Computed values

Calculations on the reaction O-H* + Cu(dmap)2 → O-Cu(dmap)* + Hdmap (first ligand exchange; dmap = 1-dimethylamino-2-propoxo) on hydroxylated α-cristobalite SiO2(101) with 4.9 single silanols per nm² (1.63 nm² simulation cell) with transition-state theory on rev-vdW-DF2//r2SCAN+rVV10 (remark: r2SCAN+rVV10 missed its lab check on barriers; the products lie above the transition state) yield a log10 of the rate constant in s⁻¹ from the adsorbed state at 100 °C of 12.0.

Calculations on the etch step (*Si)3SiF + HF(g) + HF(g) → (*Si)2SiF2 + *SiH + HF(g) (HF breaking the Si-Si back bond, with a second HF as the proton's relay) on Si(111) with one H bonded to every outermost Si atom (in-plane supercell area: 1.15 nm2) with transition-state theory on RPBE//r2SCAN+rVV10 (remark: r2SCAN+rVV10 missed its lab check on barriers) yield a log10 of the rate constant (s⁻¹) from the adsorbed state at 25 °C of -20.6.

Calculations on the reaction BH3(g) → BH2* + H* (dissociative adsorption) at the two atoms of one dimer (bare Ge and bare Ge) on clean Si(001)-2×1, with its top two layers of Ge (2.36 nm² cell) with transition-state theory on rev-vdW-DF2//r2SCAN+rVV10 (remark: r2SCAN+rVV10 missed its lab check on barriers) yield a log10 of the rate constant in s⁻¹ from the adsorbed state at 400 °C of 11.8, a log10 of the rate constant in s⁻¹ from the adsorbed state at 600 °C of 12.1, a log10 of the rate constant in s⁻¹ from the adsorbed state at 800 °C of 12.3 and a log10 of the rate constant in s⁻¹ from the adsorbed state at 1000 °C of 12.5.

With transition-state theory on rev-vdW-DF2//r2SCAN+rVV10, we obtain for the reaction Si2H6(g) → Si2H5* + H* (dissociative adsorption; Si2H5 goes to the C atom and H to the Si atom) at the two atoms of one dimer (bare Si and bare C) on clean Si(001)-(2×1) surface (2.36 nm² simulation cell) (remark: r2SCAN+rVV10 missed its lab check on barriers) a log10 of the rate constant in s⁻¹ from the adsorbed state at 800 °C of 11.6 and a log10 of the rate constant in s⁻¹ from the adsorbed state at 1000 °C of 11.7.

With transition-state theory on HSE06-D3(BJ)//r2SCAN+rVV10, we obtain for the etch step (*N)2(*NH)Si(OH) + HF(g) + H2O(g) → (*N)2SiF(OH)···*NH2 + H2O(g) (HF adding across the Si-N back bond (to *NH), with H2O as the proton's relay) on NH2/NH-terminated β-Si3N4(0001) (6.0 NH2/nm², 6.0 NH/nm²) (lateral cell size: 1.50 nm²) (remark: r2SCAN+rVV10 missed its lab check on barriers; the products lie above the transition state) a log10 of the rate constant in s⁻¹ for reaction from the adsorbed state at 25 °C of -8.6, a log10 of the rate constant in s⁻¹ for reaction from the adsorbed state at 250 °C of 0.1 and a log10 of the rate constant in s⁻¹ for reaction from the adsorbed state at 600 °C of 4.8.